Compound, Symmetry, System, Theory, Remark, Result, measured
BiCu₂LaO₂S₂, Cmm2, -, M05, -, strong optical absorption onset E_onset at 10 μm⁻¹ 3.794 eV; optical reflectance for 589 nm light 20.67 %; index of refraction at 589 nm 2.667; 589 nm extinction coefficient 0.000; index of refraction at 193 nm 2.699; 193 nm extinction coefficient 1.071, -
Pb3CdSe4, Amm2, -, r2SCAN meta-GGA, doubtful, 589 nm extinction coefficient 1.483, -
Ra2SH2, I4/mmm, -, DFT (PBEsol), -, ε_s 14, -
SnThSe₃, P2₁/m, -, MS1, -, hole effective mass (harmonic mean over directions) 0.712 m0, -
Ir₂W, C2/m, -, AM05, doubtful: it includes the strain energy of another functional's geometry, formation enthalpy -0.2 eV per atom, -
AlCuCo, I4mm, 8 GPa, HSE06 hybrid DFT, -, theoretical VBM–CBM gap 0.0 eV, -
4H-ZnS, P6₃mc, -, LDA (VWN), -, theoretical smallest valence-to-conduction band gap at the same k-point 1.845 eV, band gap 3.85 eV (4H)
Ga₂CuAg₂, I4mm, -, vdW-DF-C09, -, average DOS within approximately ±0.2 eV of the Fermi level 0.297 states/eV per atom, -
NiPdCo₂Pt₄, Amm2, -, r2SCAN meta-GGA, -, magnetic moment per atom 0.9 μB per atom, -
C2P2O6Te2, C2/c, at 6 GPa, HSE06+D3, -, m_e* 0.78 m0, -
Pb4Sn2Se5Te, P3m1, -, HSE06 hybrid DFT, -, theoretical VBM–CBM gap 0.3 eV, -
Sr2MnTaO6, Fm-3m, -, HSE12, -, maximum atom-resolved spin moment 3.802 Bohr magnetons, -
Sn₃Mg₂O₈, C2/m, -, DFT (PBEsol), -, θ_D^el 441.2 K, -
TaBiBa₂O₆, Pmm2, uniaxial strain ε = -2% along [010], DFT (PBEsol), -, longest Bi–neighbour distance in the first coordination sphere 2.387 Å; average transverse strain 0.873 %, -
SrLaAlO4, I4mm, -, DFT-LDA, -, m_e* 0.65 m0, -
Sc₂LuLaSe₆, P3m1, -, r2SCAN meta-GGA, doubtful: the cell's symmetry or starting geometry may have kept it from a lower structure, m_e* 0.50 m0, -
AlInBP₃, Imm2, -, PBEsol+D3(BJ), -, theoretical VBM–CBM gap 0.5 eV, -
Sn₂CuPd₂Ni, Immm, using the NiAu₂CuSn₂ cell parameters, DFT (PBEsol), -, theoretical VBM–CBM gap 0.0 eV, -
Sr₃BaSeTe₃, Amm2, -, r2SCAN meta-GGA, -, hole effective mass (harmonic mean over directions) 0.424 m0, -
InZnPt₂Mg₂, P4̄m2, 4 GPa, r2SCAN+D3(BJ)-ATM, -, mean atomic volume 19 A^3/atom, -
Pb₈AgCuAu₂Ni₄, C2/m, 3 GPa, MACE-MPA-0 (machine-learned potential), -, mean atomic volume 21 A^3/atom, -
CdHgZn2Te4, Cm, "+1% biaxial strain in the (001) plane, other dimensions held", r2SCAN meta-GGA, -, strain energy per atom 1.842 meV/atom; mean in-plane normal stress in the tension-positive convention 0.971 GPa, -
Bi-IV, -, "under biaxial strain of -2.25% in the (010) plane, other dimensions fixed", DFT (PBEsol), -, average DOS within approximately ±0.2 eV of the Fermi level 0.534 states/eV per atom; strain energy per atom 12.66 meV/atom; mean in-plane normal stress in the tension-positive convention -3.162 GPa, -
HgTcF6, C2/m, +1.12% shear strain between [001] and [010], DFT-LDA, "doubtful: the average over energy may be far from the value at the Fermi level itself, and can even change the other way", average DOS within approximately ±0.2 eV of the Fermi level 1.515 states/eV per atom, -
AgCu5P, P4/mmm, +1.2% biaxial strain in the (100) plane, MACE-MPA-0 (machine-learned potential), -, strain energy per atom 1.390 meV/atom; mean in-plane normal stress in the tension-positive convention 1.296 GPa, -
NiPtCa₂O₆, R3̄, -, PET-OMat-S (machine-learned potential), -, lowest zone-centre optic mode frequency (negative when imaginary) -35.28 1/cm, -
ScYGe₂O₇, C2, -, MACE-MPA-0+D3(BJ) (machine-learned potential), -, mean atomic volume 13 A^3/atom, -
SnAu2SbBi2, Cm, at 1 GPa, HISS+SOC, -, theoretical VBM–CBM gap 0.0 eV, -
HgCN₂, P2₁/c, (001) plane strained biaxially by -1%, HSE06 hybrid DFT, -, strong optical absorption onset E_onset at 10 μm⁻¹ 4.086 eV; optical reflectance for 589 nm light 14.02 %; index of refraction at 589 nm 2.197; 589 nm extinction coefficient 0.000; index of refraction at 193 nm 2.122; 193 nm extinction coefficient 0.656, -
NaLaHf2O6, R3, -, SevenNet-0+D3(BJ) (machine-learned potential), -, mean atomic volume 13 A^3/atom, -
MgCaLi₂F₆, R3, -, HSE06 hybrid DFT, -, formation enthalpy -3.5 eV per atom, -
Tl₄Ag₄S₆TeSe, P1, uniaxial strain ε = +3.6% along [001], DFT (PBEsol), -, mean atomic volume 27 A^3/atom, -